DFT results

bare Cu(111), surface Cu atom (bonded to 9 Cu, and to In of the adsorbate; level with the adsorbate-free surface's top heavy atom; one of 3 alike) beside reacted (3-dimethylaminopropyl)dimethylindium (split into C6H15InN (on Cu) and CH3 (on Cu)), coverage 1.14 per nm² / r2SCAN ΔSCF on r2SCAN+rVV10 geometries (remark: its lab check passed, but had no case like this; other products may be lower) / BE(Cu 2p3/2) relative to the Fermi edge with single-line experimental calibration 932.73 eV / ΔBE(Cu 2p3/2) vs. the substrate peak -0.08 eV / initial-state part of BE(Cu 2p3/2) − BE(substrate Cu 2p3/2) -0.06 eV / final-state contribution to the Cu 2p3/2 core-level shift relative to the substrate peak -0.02 eV